Calculated properties

r2SCAN and HSE06 run on orthorhombic Gd2WO6 [P212121, No. 19] finished: largest longitudinal e = 0.27 C/m², largest longitudinal d = 2.3 pC/N, largest shear d = 11.4 pC/N, size of hydrostatic d = 0.0 pC/N, largest longitudinal g = 13.5 mV m/N, largest thickness coupling k2 = 0.2 %
r2SCAN meta-GGA run on Ag3GeF7 [Cm] finished: largest longitudinal e = 0.61 C/m², largest thickness coupling k2 = 6.9 %, largest clamped film e31f = 1.40 C/m²
r2SCAN meta-GGA run on rhombohedral Mg2ZnTeO6 [R3, No. 146] finished: largest longitudinal e = 1.05 C/m², largest longitudinal d = 8.4 pC/N, largest shear d = 15.6 pC/N, size of hydrostatic d = 5.3 pC/N, largest longitudinal g = 81.1 mV m/N, largest thickness coupling k2 = 4.5 %
r2SCAN meta-GGA run on tetragonal ordered LiTa0.5Nb0.5O3 [P4mm, No. 99] finished: largest longitudinal e = 3.01 C/m², largest longitudinal d = 22.8 pC/N, largest shear d = 32.5 pC/N, size of hydrostatic d = 14.4 pC/N, largest longitudinal g = 136 mV m/N, largest thickness coupling k2 = 35.0 %